{"compound": "tetragonal Hg₂SiS₄", "space_group": "#121", "method": "vdW-DF2", "lowest zone-centre optic mode frequency (negative when imaginary) [1/cm]": 30.96}
{"compound": "triclinic C₁₅Bi₂O₁₅W₃", "space_group": "#2", "system": "under 1.5 GPa pressure", "method": "rVV10", "lowest zone-centre optic mode frequency (negative when imaginary) [1/cm]": 17.79}
{"compound": "monoclinic MoIr₃Pt₂", "space_group": "#12", "method": "PBEsol", "lowest zone-centre optic mode frequency (negative when imaginary) [1/cm]": 88.91}
{"compound": "tetragonal PdCuGa₂", "space_group": "#123", "method": "SevenNet-l3i5 (machine-learned potential)", "lowest zone-centre optic mode frequency (negative when imaginary) [1/cm]": 48.97}
{"compound": "orthorhombic RuCo₂PtRh₂Al₆", "space_group": "#25", "method": "PET-OMat-S (machine-learned potential)", "lowest zone-centre optic mode frequency (negative when imaginary) [1/cm]": 92.88}
{"compound": "monoclinic La₄NbAs₂Te", "space_group": "#10", "method": "PBEsol", "lowest zone-centre optic mode frequency (negative when imaginary) [1/cm]": -38.44}
{"compound": "C22H19NOSe", "space_group": "P1", "method": "r²SCAN+D3(BJ)", "lowest zone-centre optic mode frequency (negative when imaginary) [1/cm]": 45.35}
{"compound": "rhombohedral Ca₂SbTaO₆", "space_group": "#148", "system": "under 6 GPa pressure", "method": "PBEsol", "lowest zone-centre optic mode frequency (negative when imaginary) [1/cm]": -59.99}
{"compound": "cubic ReRuFeAl", "space_group": "#216", "method": "PBEsol", "lowest zone-centre optic mode frequency (negative when imaginary) [1/cm]": 133.4}
{"compound": "rhombohedral ordered Cd₀.₆₂₅Zn₀.₃₇₅Se₀.₇₅Te₀.₂₅", "space_group": "#160", "method": "PET-MAD-S 1.6 (machine-learned potential)", "lowest zone-centre optic mode frequency (negative when imaginary) [1/cm]": 17.78}
{"compound": "tetragonal Pb₂Ca₂Sb₂Se", "space_group": "#139", "method": "SevenNet-0 (machine-learned potential)", "remark": "doubtful: it relaxed to a cell whose proportions differ from the given one's by over 8%", "lowest zone-centre optic mode frequency (negative when imaginary) [1/cm]": -48.18}
{"compound": "trigonal BeMn₂Se₂Te", "space_group": "#156", "method": "r2SCAN", "remark": "not the ground state", "lowest zone-centre optic mode frequency (negative when imaginary) [1/cm]": 40.10}
{"compound": "rhombohedral zinc orthogermanate", "method": "PBEsol", "lowest zone-centre optic mode frequency (negative when imaginary) [1/cm]": 62.01}
{"compound": "trigonal Ga₂Al₄N₃As₃", "space_group": "#156", "method": "PET-OMat-S (machine-learned potential)", "lowest zone-centre optic mode frequency (negative when imaginary) [1/cm]": 46.60}
{"compound": "rhombohedral Au₂AlFeO₄", "space_group": "#166", "method": "PET-OMat-S (machine-learned potential)", "lowest zone-centre optic mode frequency (negative when imaginary) [1/cm]": 63.07}
{"compound": "Sn3As4", "space_group": "P-43m", "method": "PBEsol", "lowest zone-centre optic mode frequency (negative when imaginary) [1/cm]": 56.50}